HSE12 run on Ir3Re (space group #194) (remark: doubtful) finished: density of states within about 0.2 eV of the Fermi level = 0.774 states/eV per atom
r2SCAN+D3(BJ)-ATM run on Cs2BiOF5 (space group I4mm) finished: mean electron mass = 1.24 m_e
SevenNet-l3i5 (machine-learned potential) run on Al6Ir2CoNbTi2 (space group #38) (remark: doubtful: it relaxed to a cell whose proportions differ from the given one's by over 8%) finished: energy of formation = -0.6 eV/atom
r2SCAN+D3(BJ) run on Bi4SOSe2Cl4 (space group #8), [001] axis strained by +4.5%, remaining dimensions unchanged (remark: without LO-TO splitting) finished: top optical phonon = 487 cm-1
PBEsol run on Zn2Au5Ag (space group #139) finished: density of states within about 0.2 eV of the Fermi level = 0.328 states/eV per atom
r2SCAN+rVV10 run on ZrHf2SSe5 (space group P3m1) finished: lowest optical phonon at the zone centre (negative if imaginary) = 17.96 cm⁻¹
r2SCAN run on AgPN2 (space group I-42d), at 12 GPa finished: lattice constant a = 4.782 Å, lattice constant c = 7.313 Å, density = 6.626 g/cm³, mean distance to the nearest neighbour = 1.801 Å, shortest distance from N to its first shell of neighbours = 1.622 Å, longest distance from N to its first shell of neighbours = 1.622 Å
MACE-MPA-0+D3(BJ) (machine-learned potential) run on HgCd4Se5 (space group #160), at 2 GPa (remark: without LO-TO splitting) finished: top optical phonon = 202 cm-1
PET-MAD-S 1.6 (machine-learned potential) run on WVNb (space group #74) finished: lowest optical phonon at the zone centre (negative if imaginary) = 131.2 cm⁻¹
PBEsol run on CaCN2 (calcium carbodiimide) (space group #12) finished: bulk modulus = 75 GPa
PBEsol run on InZr4B2Se (space group #187) (remark: without LO-TO splitting) finished: top optical phonon = 542 cm-1
HSE06+BSE run on r-BN (space group R3m), at 1 GPa finished: binding energy of the lowest direct exciton = 0.802 eV, energy of the lowest bright exciton = 5.222 eV, refractive index at 589 nm with excitons = 2.211; vs measured: BN (hBN, P63/mmc) at ambient pressure: exciton binding energy 149 meV (single crystal, optical absorption and cathodoluminescence); BN (zincblende, F-43m) at ambient pressure: refractive index 2.117 (nominally at 540-590 nm)
PBEsol run on InAgSiSe4 (space group #82) finished: volume = 25 Å³/atom
r2SCAN+D3(BJ)-ATM run on CuAgSc2 (space group #63) finished: energy of formation = -0.3 eV/atom
PBEsol run on Pb2Na2Se3 (space group #12) (remark: without LO-TO splitting) finished: top optical phonon = 197 cm-1
PET-MAD-S 1.6 (machine-learned potential) run on Al6GaN3As4 (space group #160) finished: elastic constant C44 = 46.07 GPa, Poisson's ratio (Hill average) = 0.284, Vickers hardness (empirical estimate) = 7.347 GPa, longitudinal speed of sound in a polycrystal = 6.381 km/s, transverse speed of sound in a polycrystal = 3.503 km/s, elastic Debye temperature = 450.8 K